ordered Sr$_{0.75}$Ca$_{0.25}$Si$_{2}$ (R32, rhombohedral) by r²SCAN → plasma frequency 0.86 eV, Fermi velocity v$_{F}$ (rms) 2.14 ×10⁵ m/s, ρ·λ 163 ×10⁻¹⁶ Ω m², lowest Drude plasma frequency 0.83 eV, maximum plasma energy ħω_p 0.92 eV, ρ$_{0λ}$ along the best axis 138 ×10⁻¹⁶ Ω m²